DFT results

Calculations on the reaction O-H* + Ru(tmm)(CO)3 → O-Ru(CO)3(tmm·H)* (Ru(tmm)(CO)3 = tricarbonyl(trimethylenemethane)ruthenium) at a full inhibitor layer of trimethoxy(propyl)silane (bound by Si(nPr)(OMe)3 + H* → SiC5H13O2* + CH4O; 2.8 per nm²) on amorphous SiO2 with 4.1 OH per nm² (1.45 nm² cell, gas at 10 Pa) with transition-state theory on optB88-vdW//r2SCAN+rVV10 (remark: not checked against measurements; an upper limit; from a constrained structure, not a true saddle; one patch of a glass that a learned potential made; the slab has a lower form; the true top may be higher; with estimated vibrations) yield a log10 of the rate constant from the adsorbed state in s⁻¹ at 250 °C of -8.5.
Calculations on the reaction [C2H3O2]* + Ru(cymene)(chd) → [C2H3O2]Ru(cymene)* + chd (Ru(cymene)(chd) = (1,3-cyclohexadiene)(p-cymene)ruthenium) at a full inhibitor layer of acetic acid (bound by AcOH + NH2* → C2H3O2* + NH3; 4.3 per nm²), less one molecule per cell, on non-crystalline Si3N4 with 4.3 surface NH2 and 4.3 surface NH per square nanometer (1.16 nm² periodic slab, gas held at 10 Pa) with transition-state theory on rev-vdW-DF2//r2SCAN+rVV10 (remark: not checked against measurements; from a constrained structure, not a true saddle; its edge-sharing tetrahedra may be unusually reactive; one patch of a glass that a learned potential made; the slab has a lower form; the true top may be higher; with estimated vibrations) yield a log10 of the rate constant from the adsorbed state in s⁻¹ at 250 °C of -16.3.
Calculations on the reaction [C6H6N]* + Ru(tmm)(CO)3 → [C6H6N]Ru(tmm)(CO)2* + CO (Ru(tmm)(CO)3 = tricarbonyl(trimethylenemethane)ruthenium) at a full inhibitor layer of aniline (bound by aniline + OH* → C6H6N* + H2O; 4.2 per nm²), less one molecule per cell, on amorphous HfO2 film surface with an areal OH density of 6.7/nm² (1.19 nm² periodic slab, gas held at 10 Pa) with transition-state theory on rev-vdW-DF2//r2SCAN+rVV10 (remark: not checked against measurements; from a constrained structure, not a true saddle; one patch of a glass that a learned potential made; with estimated vibrations) yield a log10 of the rate constant from the adsorbed state in s⁻¹ at 250 °C of -9.5.